DFT results

We ran r2SCAN, without spin-orbit coupling, over all directions on wurtzite BeTe in P63mc and found that its mean electron mass is 0.36 electron masses.
We ran r2SCAN, without spin-orbit coupling, over all directions on YAgGe2Se4 in Fmm2, orthorhombic and found that its mean electron mass is 0.19 electron masses.
We ran r2SCAN+rVV10 on Na2SrTeI2 in Ibam, orthorhombic and found that its mean electron mass is 0.77 electron masses.
When Ac3TaO7 in Cmcm, orthorhombic is calculated with r2SCAN+rVV10, the mean electron mass is 1.69 electron masses.
When magnesium hexafluorostannate (MgSnF6) in R-3, rhombohedral is calculated with r²SCAN, the mean electron mass is 0.70 electron masses.
As measured, SiC (phase not stated) has an electron mass of 0.6 m_e (mean value). When silicon carbide (SiC) in Pnnm, orthorhombic is calculated with r²SCAN, the mean electron mass is 0.37 electron masses.
We ran r2SCAN+rVV10 on Dy2Hf2O7 in Fd-3m, cubic and found that its mean electron mass is 0.65 electron masses.
We ran HSE06 with spin-orbit coupling where it matters, over all directions on ordered Ba0.25Sr0.75TiO3 in I4mm, tetragonal and found that its mean electron mass is 0.64 electron masses.
When CdBrCl in Pnma, orthorhombic is calculated with r2SCAN+rVV10, the mean electron mass is 0.32 electron masses.
When SrB5C2N2H3 in Cmc2_1, orthorhombic is calculated with r2SCAN, without spin-orbit coupling, over all directions, the mean electron mass is 0.56 electron masses.
When ordered Mg0.8Zn0.2S in P2_1, monoclinic is calculated with r2SCAN, without spin-orbit coupling, over all directions, the mean electron mass is 0.28 electron masses.
When WSiO5 in C2/c is calculated with HSE06 with spin-orbit coupling where it matters, over all directions, the mean electron mass is 1.24 electron masses.